Computed values

According to rev-vdW-DF2, Al in place of one Zr atom 4.3 Å below the Si-terminated ZrSi2(021) surface (axes c < a < b) (remark: this method missed its lab check on pure metals; reference state: metastable, as a structure with a displaced host atom lies lower) has a seg. energy (ref. like site at depth 4.6 Å, negative favors this site) of 0.10 eV.
According to r2SCAN with HSE06 band edges, molybdenum in an interstitial position in wurtzite BeO (space group P6₃mc, hexagonal) (remark: a lower state may be missing; an unsure finite-size correction) has a 0–0 transition energy for electron capture starting from charge state +2 of 4.85 eV, a reorganisation energy λ for electron capture by a centre of charge +2 of 1.17 eV, an average phonon energy ⟨ħω⟩ for electron trapping at a defect of charge +2 of 102 meV, a Huang–Rhys factor S (lower bound, electron capture, q = +2) of 11.4, a classical energy barrier to non-radiative electron capture by the defect in charge state +2 of 2.89 eV and an emission bandwidth at 300 K for electron capture by a center of charge +2 of 0.83 eV.
At the B2GP-PLYP-D3(BJ)//ωB97X-D3(BJ) level, the gas-phase reaction e + PF₃ → PF₂ + F⁺ + 2e (remark: not checked against measurements) shows a reaction threshold energy from thermochemistry at 0 K of 22.89 eV.
At the ωB97M-V//ωB97X-D3(BJ) level, the gas-phase dissociative ionization e⁻ + InMeF → InF + CH3⁺ + 2 e⁻ (remark: not checked against measurements) shows a reaction threshold energy from thermochemistry at 0 K of 10.25 eV.